First-principles data

DD-r2SCAN gives a S-on-O substitution next to a Zn-site vacancy ($\mathrm{S_{O}}$–$\mathrm{V_{Zn}}$) in ZnO (most stable geometry for each charge state) (remark: not checked against measurements) a lowest eigenvalue of the elastic dipole tensor in charge state +1, with the Fermi level at the VBM (positive for lattice expansion) of 4.1 eV, an elastic dipole tensor, middle principal component, q = +1, E$_{F}$ at VBM, positive if the defect expands the lattice of 7.1 eV and a largest principal elastic dipole component, q = +1, Fermi level referenced to and set at the VBM (positive sign for lattice dilation) of 11.6 eV.
HSE predicts that Ir on Mg's site in Mg3CdTe4 in P-43m (an ordered alloy, with the pure elements as reservoirs) (remark: a hybrid suits this metal reservoir poorly; not checked against measurements) has a formation energy (E$_{F}$ = E$_{g}$/2) of 3.82 eV, a thermodynamically stable charge state at E$_{F}$ = E$_{VBM}$ + E$_{g}$/2 of 0.00 e, a defect formation energy of the +2 charge state for E$_{F}$ at the valence band edge of 2.90 eV, a defect formation energy of the +1 charge state for E$_{F}$ at the valence band edge of 3.10 eV, a defect formation energy of the 0 charge state for E$_{F}$ at the valence band edge of 3.82 eV and a defect formation energy of the -1 charge state for E$_{F}$ at the valence band edge of 5.84 eV.